DFT results

1. amorphous SiO2 with 4.1 OH/nm², reaction [CH3O3S]* + Ru(tmm)(CO)3 → [CH3O3S]Ru(tmm)(CO)2* + CO (Ru(tmm)(CO)3 = tricarbonyl(trimethylenemethane)ruthenium) at a full inhibitor layer of methanesulfonic acid (bound by MeSO3H + OH* → CH3SO3* + H2O; 3.4 per nm²), A = 1.45 nm², P = 10 Pa: transition-state theory on rev-vdW-DF2//r2SCAN+rVV10 (remark: not checked against measurements; from a constrained structure, not a true saddle; one patch of a glass that a learned potential made; the slab has a lower form; with estimated vibrations) base-10 logarithm of the per-site net rate in s⁻¹ at 150 °C, assuming no competing reactions -24.0, base-10 logarithm of the per-site net rate in s⁻¹ at 250 °C, assuming no competing reactions -19.7, base-10 logarithm of the per-site net rate in s⁻¹ at 350 °C, assuming no competing reactions -16.8